Simulation summary

Q: What does ωB97M-V/C-PCM//B3LYP-D4 give for the aqueous reaction CH3C(O)OOH + Si(OH)(SiH3)2(SnH3) → CH3COOH + Si(OH)(SiH3)(SnH3)(OSiH3) (undissociated molecules at 1 mol/L in pure water, no explicit solvent) (remark: checked against only a few measurements)?
A: The Gibbs energy of reaction at 25 °C is -518.7 kJ/mol.

Task: estimate the DFT-r2SCAN result for an O atom (bonded to 2 In, 1 Ga and 1 Zn; 3.18 Å from the defect) at an O vacancy holding one H (charge -1; as H on metal; the missing O was bonded to 4 In; nearest metals In at 1.9 Å, In at 2.0 Å, In at 2.3 Å, In at 2.3 Å and Ga at 3.5 Å) in amorphous In-Ga-Zn oxide (In:Ga:Zn = 3:1:2) (remark: not checked against measurements; a learned potential made the glass; metals trap two of the electrons, and in HSE06 such forms are almost never as stable as charge +1; without the cell's charged background, about 0.2 eV higher per unit of positive charge; with the core hole its sign may differ).
Answer: initial-state O 1s binding-energy shift (relative to its element's mean in the defect-free film) 0.23 eV and initial-state O 1s binding-energy shift (relative to the same atom without the defect) 0.16 eV